First-principles data

We ran r2SCAN on Ti3TaIr12 [P4/mmm] and found that its mean atomic volume is 14.4 Å^3/atom. We ran r2SCAN on Mg2ZnMoO6 [R3] and found that its electron occupation of the 3d subshell per zinc atom is 9.9, its Zn 3d-band center vs. VBM (occupied states) is -4.56 eV, its electron occupation of the 4d subshell per molybdenum atom is 3.3, its Mo 4d-band center vs. VBM (occupied states) is -4.76 eV, its electron occupation of the 2p subshell per oxygen atom is 5.1 and its O 2p-band center vs. VBM (occupied states) is -2.65 eV. We ran r2SCAN on Ni5Al3Si2 [Cmcm] and found that its real part ε_1 of the complex permittivity for 633 nm light is -2.4 and its imaginary permittivity ε″ at 633 nm is 11. When TmNiGe [Pnma] is calculated with r2SCAN, the ρλ figure of merit along the worst transport axis is 23.4 ×10⁻¹⁶ Ω m². When Y2Sc6Zr [P6/mmm] is calculated with r2SCAN, the mean Bader basin volume V_Bader of Y is 25.1 Å³, the mean Bader basin volume V_Bader of Sc is 23.6 Å³ and the mean Bader basin volume V_Bader of Zr is 43.1 Å³. We ran r2SCAN on BaPt2Cu [R3m] and found that its reflectivity (450 nm) is 44 %, its reflectivity (550 nm) is 48 %, its reflectivity (633 nm) is 47 % and its reflectivity (650 nm) is 46 %. When C18H13Cl2N3OS [P-1] is calculated with r²SCAN+rVV10, the mean atomic volume is 10.5 Å^3/atom. When Ta2NiS4 [P-3m1] is calculated with r²SCAN+rVV10, the G-modulus is 45.0 GPa, the Young's modulus is 113 GPa, the lateral contraction ratio ν is 0.25, the calculated density is 7.88 g/cm3, the incompressibility K is 62.4 GPa and the A_U is 2.9. When Fe2RhPt2 [C2/m] is calculated with r2SCAN, the d ln μ/d ln V of the magnetic moment μ is 0.39 and the incompressibility K is 222 GPa. We ran r2SCAN on VWCrMn [F-43m] and found that its density of states at the Fermi level is 0.36 per eV per atom. We ran r2SCAN on Ag8BiSe6 [R-3] and found that its electron occupation of the 4d subshell per silver atom is 9.8, its mean energy of the filled silver 4d states measured from the Fermi level is -3.84 eV, its electron occupation of the 6s subshell per bismuth atom is 1.9, its mean energy of the filled bismuth 6s states measured from the Fermi level is -10.40 eV, its electron occupation of the 6p subshell per bismuth atom is 2.3 and its electron occupation of the 4p subshell per selenium atom is 4.7. We ran r2SCAN on Sc6CuAl5 [Cmmm] and found that its ρλ figure of merit along the worst transport axis is 22.4 ×10⁻¹⁶ Ω m².